Calculated properties

We ran optB88-vdW//rev-vdW-DF2 on the reaction Ru(tmm)(CO)3(g) + 5/2 HCHO(g) → Ru(s) + 2 C2H4(g) + 11/2 CO(g) + 3/2 H2(g) (tmm: trimethylenemethane) (remark: this method missed its lab check, putting depositions too far uphill) and found that its E<sub>elec</sub>(products) − E<sub>elec</sub>(reactants) is 3.51 eV, its Gibbs free energy of reaction at 200 °C and 1 bar partial pressure of each gas is -0.79 eV, its Gibbs free energy of reaction at 300 °C and 1 bar partial pressure of each gas is -1.58 eV and its Gibbs free energy of reaction at 400 °C and 1 bar partial pressure of each gas is -2.36 eV. We ran rev-vdW-DF2 on MoCl<sub>5</sub>(g) + 5/6 B<sub>2</sub>H<sub>6</sub>(g) = Mo(s) + 5/3 BCl<sub>3</sub>(g) + 5/2 H<sub>2</sub>(g) (remark: this method missed its lab check, putting depositions too far uphill) and found that its E<sub>elec</sub>(products) − E<sub>elec</sub>(reactants) is -1.65 eV, its Gibbs free energy of reaction at 200 °C and 1 bar partial pressure of each gas is -3.19 eV, its Gibbs free energy of reaction at 300 °C and 1 bar partial pressure of each gas is -3.44 eV and its Gibbs free energy of reaction at 400 °C and 1 bar partial pressure of each gas is -3.70 eV.